{"compound": "PdAu2AgIn", "space_group": "P3m1", "method": "PET-OMat-S (machine-learned potential)", "elastic constant C11 [GPa]": 116.8, "elastic constant C12 [GPa]": 103.9, "elastic constant C13 [GPa]": 70.07, "elastic constant C33 [GPa]": 146.5, "elastic constant C44 [GPa]": 13.07}
{"compound": "LiNaMoSe4", "space_group": "I-4", "method": "PET-MAD-S 1.6 (machine-learned potential)", "elastic constant C11 [GPa]": 15.47, "elastic constant C12 [GPa]": 6.90, "elastic constant C13 [GPa]": 10.57, "elastic constant C33 [GPa]": 21.26, "elastic constant C44 [GPa]": -2.66}
{"compound": "ZnYAl4", "space_group": "P-3m1", "method": "PET-OMat-S (machine-learned potential)", "remark": "doubtful: the cell is unstable against strain in DFT", "elastic constant C11 [GPa]": 87.37, "elastic constant C12 [GPa]": 58.82, "elastic constant C13 [GPa]": 47.32, "elastic constant C33 [GPa]": 148.7, "elastic constant C44 [GPa]": -60.10}
{"compound": "La2Rh", "space_group": "Fm-3m", "method": "PET-OMat-S (machine-learned potential)", "elastic constant C11 [GPa]": 100.8, "elastic constant C12 [GPa]": 33.95, "elastic constant C44 [GPa]": -6.76}
{"compound": "LaCuBi₂", "space_group": "P4/nmm", "method": "PET-OMat-S (machine-learned potential)", "elastic constant C11 [GPa]": 94.23, "elastic constant C12 [GPa]": 41.48, "elastic constant C13 [GPa]": 40.04, "elastic constant C33 [GPa]": 62.21, "elastic constant C44 [GPa]": -12.17}
{"compound": "Nb2Ag", "space_group": "I4/mmm", "method": "PBEsol", "remark": "doubtful: the cell is unstable against strain in DFT", "elastic constant C11 [GPa]": 282.6, "elastic constant C12 [GPa]": 92.61, "elastic constant C13 [GPa]": 122.6, "elastic constant C33 [GPa]": 251.5, "elastic constant C44 [GPa]": 65.82}
{"compound": "Ga₂STe₂", "space_group": "I4₁md", "method": "MACE-MPA-0 (machine-learned potential)", "remark": "doubtful: the cell is unstable against strain in DFT", "elastic constant C11 [GPa]": 31.76, "elastic constant C12 [GPa]": 27.07, "elastic constant C13 [GPa]": 5.86, "elastic constant C33 [GPa]": 24.15, "elastic constant C44 [GPa]": 10.27}
{"compound": "VPdSi₂", "space_group": "P4/mmm", "method": "PET-OMAD-S (machine-learned potential)", "remark": "doubtful: the cell is unstable against strain in DFT", "elastic constant C11 [GPa]": 161.8, "elastic constant C12 [GPa]": 213.7, "elastic constant C13 [GPa]": 144.2, "elastic constant C33 [GPa]": 247.5, "elastic constant C44 [GPa]": 44.56}
{"compound": "KRbS", "space_group": "P6₃/mmc", "method": "LDA", "remark": "doubtful: the cell is unstable against strain in DFT", "elastic constant C11 [GPa]": 39.41, "elastic constant C12 [GPa]": 43.10, "elastic constant C13 [GPa]": 7.46, "elastic constant C33 [GPa]": 39.85, "elastic constant C44 [GPa]": 12.03}
{"compound": "MgPt₂In", "space_group": "Fm3̄m", "method": "SevenNet-0 (machine-learned potential)", "remark": "doubtful: the cell is unstable against strain in DFT", "elastic constant C11 [GPa]": 124.4, "elastic constant C12 [GPa]": 138.1, "elastic constant C44 [GPa]": 31.31}
{"compound": "KFe₂IO₆", "space_group": "R3", "method": "HISS", "remark": "doubtful: the cell is unstable against strain in DFT", "elastic constant C11 [GPa]": 157.3, "elastic constant C12 [GPa]": 63.00, "elastic constant C13 [GPa]": 1.89, "elastic constant C33 [GPa]": 57.16, "elastic constant C44 [GPa]": -12.06}
{"compound": "Ti2Pt3Ga", "space_group": "P4/mmm", "method": "PBEsol", "elastic constant C11 [GPa]": 208.2, "elastic constant C12 [GPa]": 219.1, "elastic constant C13 [GPa]": 133.3, "elastic constant C33 [GPa]": 399.2, "elastic constant C44 [GPa]": 49.66}
{"compound": "Pt2LiB", "space_group": "P-3m1", "method": "r2SCAN", "remark": "doubtful: the cell is unstable against strain in DFT", "elastic constant C11 [GPa]": 90.86, "elastic constant C12 [GPa]": 99.78, "elastic constant C13 [GPa]": 72.48, "elastic constant C33 [GPa]": 136.3, "elastic constant C44 [GPa]": 25.55}
{"compound": "Ba2CuSi", "space_group": "R3m", "method": "PET-OMAD-S (machine-learned potential)", "elastic constant C11 [GPa]": 50.85, "elastic constant C12 [GPa]": 4.58, "elastic constant C13 [GPa]": 0.01, "elastic constant C33 [GPa]": 0.07, "elastic constant C44 [GPa]": -0.01}
{"compound": "HfTaSi₂", "space_group": "P4/mmm", "method": "PBEsol", "remark": "doubtful: the cell is unstable against strain in DFT", "elastic constant C11 [GPa]": 118.5, "elastic constant C12 [GPa]": 234.4, "elastic constant C13 [GPa]": 134.3, "elastic constant C33 [GPa]": 261.6, "elastic constant C44 [GPa]": 56.27}
{"compound": "ZrVC", "space_group": "I4̄2d", "method": "PBEsol", "remark": "doubtful: the cell is unstable against strain in DFT", "elastic constant C11 [GPa]": 400.5, "elastic constant C12 [GPa]": 76.36, "elastic constant C13 [GPa]": 118.7, "elastic constant C33 [GPa]": 356.1, "elastic constant C44 [GPa]": 97.13}